Computed values

orthorhombic CsLuCdTe3 in Cmcm, H interstitial (H_i) by the study of a defect (r2SCAN+rVV10, against HSE06's band edges) -> E_form (mid-gap Fermi level, growth conditions favoring the defect) 1.82 eV, H⁺ interstitial formation energy at the valence band edge 1.10 eV
anion-first AlGaAs2-on-GaAs heterojunction at a strain of +0% by DFT (PBEsol) -> barrier strain magnitude 0.132 %
HfO2: monoclinic HfO2 with 3 O added, in charge state −2, structure e5166b by PBEsol -> energy relative to the initial configuration -0.11 eV
TmCuTe2 in P3m1 by HSE06 hybrid DFT (remark: 4f levels left out) -> theoretical band gap Eg 1.17 eV
GaSe with 30% InSe, doped with 10^16.15 cm⁻³ Cd, grown at 510 °C with anion share 1 by HSE06 defect energies in mass action -> log10 of the hole concentration in cm⁻³ 15.55, log₁₀ of the concentration of compensating charges in cm⁻³ 12.48, chemical-potential supersaturation 0.190 eV
orthorhombic ReRh in Pmma, (100) slab by r2SCAN meta-GGA -> γ_surf 2.94 J m⁻²
monoclinic Tl2Tc3Se6 in C2/c by r2SCAN meta-GGA -> enthalpy of formation -0.60 eV atom⁻¹
orthorhombic tricalcium diantimonide in Pnma by r2SCAN+rVV10 -> enthalpy of formation -1.19 eV atom⁻¹ [measured: Ca3Sb2 (phase not stated): formation enthalpy -174 kcal/mol, or -1.51 eV/atom (298 K)]